Simulation summary

r²SCAN run on amorphous In-Ga-Zn oxide (In:Ga:Zn = 4:2:3), O atom (bonded to 3 In; 2.61 Å from the defect) at an O vacancy holding two H (charge +2; as one H on metal and a hydroxyl; the missing O was bonded to 3 In; nearest metals In at 2.0 Å, In at 2.2 Å, In at 2.2 Å, Ga at 3.0 Å and Zn at 3.1 Å) (remark: such values missed their lab check; a learned potential made the glass) finished: quadrupole coupling C_Q of ¹⁷O = 5.77 MHz, field-gradient asymmetry η = 0.33
HSE06 run on carbon interstitial (C_i) in the vicinity of the SiO2–4H-SiC(1-100) interface, in amorphous SiO2, 5.7 Å from interface 1, coordinated by 1 O and 1 Si in charge state +2 and by 1 O and 2 Si in charge state -2 (remark: one site in one model; includes a wider rearrangement of the stack; this method missed its lab check) finished: effective correlation energy U (charge +1) = -0.06 eV, effective correlation energy U (charge 0) = 3.11 eV
PBE0-D3(BJ) run on the gas-phase reaction Mo(EtCp)(CO)2(NO) → Mo(EtCp)(CO)2 + NO finished: Mo-N distance to the leaving ligand in the reactant = 1.801 Å, total Wiberg-Mayer bond order to the leaving ligand = 1.50, relaxed force constant of the bond that breaks = 520 N/m, Bader charge on the leaving ligand in the reactant = -0.49 e, electronic dissociation energy to unrelaxed fragments = 364 kJ/mol
RPBE//rev-vdW-DF2 run on the reaction MoO2Br2* + B* → MoO2Br* + BBr* on Mo(110) finished: activation barrier from the separately adsorbed reactants = 1.04 eV
r²SCAN run on RuAl [Pm-3m], under a constant hydrostatic pressure of 4 GPa, in tension along [111], other stresses relaxed, stress and strain counted from the hydrostatic state (remark: run without spin, though a magnetic state lies lower at the highest stress) finished: strain enthalpy (at 1% tensile strain) = 1.4 meV/atom, strain enthalpy (at 2.5% tensile strain) = 8.2 meV/atom, strain enthalpy (at 5% tensile strain) = 30.3 meV/atom, strain enthalpy (at 7.5% tensile strain) = 63.0 meV/atom, strain enthalpy (at 10% tensile strain) = 103.3 meV/atom, strain enthalpy (at 12.5% tensile strain) = 148.7 meV/atom
r²SCAN run on Σ41 (443)[1-10] symmetric tilt grain boundary in CsCl-type RhAl (remark: not checked against measurements; a lower structure may exist) finished: grain boundary energy = 1.682 J/m², excess volume per area = 0.51 Å
ωB97M-V/SMD//B3LYP-D4 with no outer waters run on aqueous species Co(N2H4)(H2O)5²⁺, octahedral, quartet, ligand bound by 1 amine N; ligand, in any protonation state: hydrazine finished: intrinsic atomic orbital charge on Co = 1.42 e, intrinsic atomic orbital charge on the N2H4 ligand = 0.20 e, mean intrinsic atomic orbital charge per water ligand = 0.08 e, intrinsic atomic orbital charge on the most positive H = 0.436 e, spin population on Co = 2.79
LDA run on Al-substituted polar orthorhombic Hf0.5Zr0.5O2 with Al on 6.25% of cation sites, having compensating vacancies on 1.56% and uncompensated vacancies on 3.12% of its O sites, zero stress, single Hf15Zr15Al2O61 SQS cell, homogeneous polarization switching with polar and spacer layers interchanged (remark: not checked against measurements; an electronic state is unsure) finished: energy of the reversed state relative to the start, with the dopants left in place = 51.6 meV per formula unit, spontaneous polarization (half the charge switched along c) = 49.4 μC/cm²